First-principles data

formula	space group	method	magnetization M [μB per atom]
SrAg5	P6/mmm	DFT-PBE	0.0